First-principles data

[transition-state theory on optB88-vdW//r²SCAN+rVV10] pristine (100) surface of TiN, reaction MoF6 → MoF5* + F* at a full inhibitor layer of 3-hexyne (bound by hexyne → C6H9* + ½ H2; 2.8 per nm²), 1.78 nm² cell, gas at 10 Pa (remark: not checked against measurements; its electronic state is in doubt; no saddle was found; the products lie above the transition state; with estimated vibrations): log10(r_fwd / s⁻¹) per site at 400 °C, reverse reaction neglected = 4.1
[r²SCAN+rVV10] antipolar orthorhombic Pbca Hf0.5Zr0.5O2 with a scandium cation fraction of 6.25% and a compensating oxygen-vacancy concentration of 1.56% of O sites, clamped to the polar phase's (111) plane at -2% biaxial strain, in its own lowest orientation, one quasi-random Hf15Zr15Sc2O63 cell: cell volume per cation = 32.60 Å³, σ_∥ (mean in-plane stress, tensile positive) = -7.8 GPa
[CCSD(T)//ωB97X-D3(BJ)] polar dissociation of an isolated SiH2I2 molecule to SiH2I⁺ and I⁻ by electron impact (remark: not checked against measurements): thermochemical threshold at 0 K = 7.68 eV
[HSE06] interstitial H in amorphous In-Zn oxide (In:Zn = 5:1), 174-atom sample no. 4, Fermi level at the conduction band minimum, against ½H2 (remark: a learned potential made the glass; not checked against measurements; the trap may ionise in a larger cell; includes a lasting rearrangement of the glass): formation energy of a hydroxyl with two nearby trapped electrons at the most stable site in charge state -1 = -0.19 eV
[LDA] antipolar orthorhombic Pbca HfO2 with a strontium cation fraction of 3.12% and a compensating oxygen-vacancy concentration of 1.56% of O sites, clamped to the polar phase's (001) plane at +3% biaxial strain, in its own lowest orientation, one quasi-random Hf31SrO63 cell (remark: not checked against measurements): shortest lattice parameter of the pseudocubic cell = 4.842 Å, length of the middle pseudocubic axis = 5.132 Å, longest pseudocubic axis = 5.349 Å
[r²SCAN molecular dynamics] rearranged amorphous Si3N4 with NH2 and NH groups, one impact of a neutral 15 eV Ar atom, incident along the normal, aimed at a point 0.1 Å from the middle of the widest gap between the top atoms, on a line that passes 1.87 Å from H 2.1 Å below the top and 0.54 Å from N 3.1 Å below the top, slab at 0 K, depths below the host's highest atom, negative above it (remark: one trajectory, not a mean; a learned potential made the glass): depth z of the projectile 1.3 fs into the simulation = -0.62 Å, depth z of the projectile 8.8 fs into the simulation = 0.02 Å, depth z of the projectile 16.3 fs into the simulation = 0.65 Å, depth z of the projectile 25.3 fs into the simulation = 1.36 Å, depth z of the projectile 29.8 fs into the simulation = 1.65 Å, depth z of the projectile 38.8 fs into the simulation = 2.02 Å
[RPBE//rev-vdW-DF2] the reaction Ir(CH2CHCH2)3* + H* → Ir(CH2CHCH2)2* + CH3CHCH2* on Ir(211) (remark: a much lower path may exist; only an estimate, as no saddle converged): ΔE‡ from the separately adsorbed reactants = 1.85 eV
[r2SCAN] amorphous InGaZnO4 (a-InGaZnO4), Ga atom (bonded to 4 O; 3.65 Å from the defect) at interstitial H (charge -1; as a hydroxyl; nearest metals Ga at 2.5 Å, Zn at 2.7 Å, In at 3.0 Å, In at 3.2 Å and Zn at 3.6 Å) (remark: such values missed their lab check; a learned potential made the glass; metals trap two of the electrons, and in HSE06 such forms are almost never as stable as charge +1; includes a lasting rearrangement of the glass): C_Q (e²qQ/h) of ⁷¹Ga = -9.3 MHz, EFG asymmetry parameter η = 0.79
[r²SCAN with HSE06 band edges] PZT 50/50 [#160], gallium incorporated on the zirconium sublattice (Ga_Zr) (remark: this method missed its lab check): maximum stable charge state = 1 e, lowest stable charge state = -1 e
[HSE06] monoclinic gallium oxide, titanium incorporated on the gallium sublattice (Ti_Ga), octahedral Ga site, charge +1: on-site force constant of Ti along the softest direction = 19.4 eV/Å², middle eigenvalue of the on-site force-constant matrix of Ti = 22.3 eV/Å², Ti self-force constant along the stiffest principal axis = 26.1 eV/Å²
[ωB97M-V//r²SCAN+rVV10] fluorinated α-phase Al2O3(0001) with 15.3 F per square nanometre, ligand transfer F* + BCl3 → Cl* + BFCl2, which hands Cl to a top Al atom (originally bonded to 3 O and 3 F), 1.37 nm² cell (remark: r2SCAN+rVV10 missed its lab check on barriers; a surface atom is also pulled from its site): intrinsic barrier from the adsorbed state = 2.66 eV, energy of the transition state relative to the isolated reactants = 2.33 eV, reverse activation energy from the adsorbed products = 0.67 eV, effective barrier including desorption, defined as the largest rise from any state to a later state = 2.66 eV
[rev-vdW-DF2] dissociation of adsorbed Mo(NH2) into adsorbed Mo(NH) and H on Mo/N-terminated β-Mo2N(001) (remark: this method missed its lab check): barrier height from the adsorbed reactant to the transition state = 1.25 eV
[LC-ωPBE-D3(BJ)/SMD//B3LYP-D4] rupture of the Si–N linkage of SiF3–NH2 (a molecular model of silicon nitride) by HF and H3O⁺ acting together in water, 3 further explicit waters, etchant at 1 mol/L, its parts already together, associative path (remark: this method missed its lab check): ΔG_RC relative to isolated reactants (T = 25 °C) = 40.2 kJ mol⁻¹, Gibbs activation energy ΔG‡ of TS1 measured from the separate reactants (2 H transfers with formation of the Si-F bond, 25 °C) = 43.7 kJ mol⁻¹, free-energy difference at 25 °C (first intermediate, an adduct, minus separated reactants) = -51.6 kJ mol⁻¹, Gibbs free energy of TS2 (Si–O bond formation) relative to the separated reactants at 25 °C = -47.5 kJ mol⁻¹, Gibbs energy ΔG of the 2nd intermediate (addition complex) relative to the infinitely separated reactants at 25 °C = -69.3 kJ mol⁻¹, free energy of TS3 with respect to the isolated reactants at 25 °C for Si–N bond cleavage with 2 hydrogen transfers = 11.6 kJ mol⁻¹
[scalar-relativistic MP2] an isolated pair of neutral Rb and Ag atoms, lowest electronic state found, relative to the separate atoms (remark: not checked against measurements): interaction energy ΔE_int at 1 Å = 199.1 eV, interaction energy ΔE_int at 1.1 Å = 125.8 eV, interaction energy ΔE_int at 1.2 Å = 81.19 eV, interaction energy ΔE_int at 1.3 Å = 53.11 eV, interaction energy ΔE_int at 1.4 Å = 34.93 eV, interaction energy ΔE_int at 1.5 Å = 22.97 eV
[a collision-limit estimate on ωB97M(2)//PBE0-D3(BJ)] gas-phase reaction HfCl3(NH2) → HfCl3 + NH2 (remark: not checked against measurements): maximum possible log10 k∞ at 200 °C, k∞ in s⁻¹ = -32.2, maximum possible log10 k∞ at 300 °C, k∞ in s⁻¹ = -23.6, maximum possible log10 k∞ at 400 °C, k∞ in s⁻¹ = -17.6
[r²SCAN on r²SCAN+rVV10 geometries] free-standing (-111) slab of monoclinic (P21/c) HfO2 with 5 cation layers, with 4 × (O replaced by 2 F) on each face per 44 Å² cell (remark: not checked against measurements): surface energy σ (mean of both faces, relative to the crystal and free HF and H2O at 0 K) = -1.15 J/m², relative energy (references: monoclinic P21/c bulk, free HF and free H2O, 0 K) = -311.4 meV per cation, reaction energy relative to the bare film per O replaced by 2 F, consuming HF and releasing H2O (negative if favorable) = -1.637 eV, absolute vacuum-level difference between the two surfaces = 0.00 eV
[r2SCAN] amorphous In-Ga-Zn-O (In:Ga:Zn = 4:1:1), O atom (bonded to 2 In and 1 Zn at 1.87 to 2.14 Å), defect-free, quenched sample 1 (remark: such values missed their lab check; a learned potential made the glass): nuclear quadrupole coupling constant C_Q of ¹⁷O = 5.06 MHz, EFG asymmetry parameter η = 0.42
[RPBE ΔSCF on r²SCAN+rVV10 geometries] 0.25 ML O(hcp)/Ru(0001)-(2×2), Si atom (in Cl2Si; bonded to 2 Cl, and to O and Ru of the surface) of reacted SiHCl3 (split into Cl2Si (on O and Ru), H (on Ru) and Cl (on Ru)), coverage 0.99 per nm² (remark: not checked against measurements; other products may be lower): Si 2p3/2 core-level shift relative to Si bonded to H and 3 Cl in gas-phase SiHCl3, with the work function of the adsorbate-free surface added = -3.67 eV
[HSE06] cubic yttrium oxide [#206], aluminum–hydrogen defect pair (Al_Y–H_i), in its lowest form at each charge (remark: the pair may not be bound; not checked against measurements): lowest diagonal component of the elastic dipole tensor in its principal axes, for charge state -1 and a Fermi level at the valence band edge (positive if it swells the crystal) = -14.2 eV, intermediate principal double-force moment of the defect (elastic dipole, positive = expansive), charge -1, Fermi level at the top of the valence band = -10.3 eV, highest elastic dipole principal value for the defect with charge -1, Fermi level at the top of the valence band (expansion positive) = -8.0 eV
[PBEsol ΔSCF on r²SCAN+rVV10 geometries] α-cristobalite SiO2(101) slab with single (Q3) silanols at a coverage of 4.9 nm⁻², C atom (in C6H15HfO3; bonded to 2 H, O and C; one of 3 alike) of the adsorbed product of the step O-H* + Hf(OEt)4 → O-Hf(OEt)3* + EtOH, coverage 0.61 per nm² (remark: not checked against measurements; the product may have lower forms): core-level C 1s binding-energy shift (relative to C bonded to 2 H, O and C in gaseous Hf(OEt)4) = -0.09 eV
[B3LYP-D4/C-PCM] second transition state in the aqueous cleavage of the Si-O bond of Si(CH3)(OH)2-OSiH3 (a cluster model of a low-k organosilicate) by water, 3 further explicit waters, in pure water, associative path; at this point: Si-O breaks and H transfer: length of the Si–O bond to the leaving group = 1.940 Å, abs(ν_imag) = 495 cm-1
[PBEsol] Mo self-diffusion along the coincidence interface of Mo(001) with TiN(001), matched at 8:9 surface cells, rotated by 45°, TiN strained by -0.7% and -0.7% (remark: the same calculation in r2SCAN missed its lab check; an idealized interface): E_a along [010], with any defect formation energy included = 2.17 eV, E_a along [-100], with any defect formation energy included = 2.17 eV, change in diffusion activation energy from bulk to boundary (direction of lowest activation energy) = -2.05 eV
[HSE06] O vacancy near the amorphous HfO2/amorphous InGaZn4O7 interface, 6.7 Å into the amorphous InGaZn4O7 from interface 1 (remark: one site in one model; a metastable level; the glass itself may hold the carrier; this method missed its lab check): (+1/0) charge transition level above the VBM of amorphous InGaZn4O7 = 1.77 eV
[r²SCAN+rVV10] H-covered Si(001)-2×1, with one Ga atom in the nearest like top site that isn't bonded to the site, reaction H* + H* → H2(g) (recombinative desorption) at neighbouring atoms of two dimers in one row (Si-H and Si-H), no H on Ga, 2.36 nm² cell (remark: this method missed its lab check on barriers): activation energy = 2.31 eV, reverse activation energy from the adsorbed products = 0.06 eV, energetic span of the reaction path, desorption included (largest rise from any state to a later one) = 2.31 eV